formula, case, theory, remark, isotropic ⁹¹Zr HFCC [MHz]
monoclinic zirconium dioxide, "tungsten incorporated on the zirconium sublattice, charge +1, spin 1/2, about C1 symmetry, nucleus: Zr with 7 O at 2.05 to 2.27 Å, 3.44 Å from the atom with the most spin", PBEsol on HSE06 geometries, hardly checked against measurements for such a metal; the isotropic part is numerically unsure by about 3 MHz; the isotropic part lacks core polarization, -18.2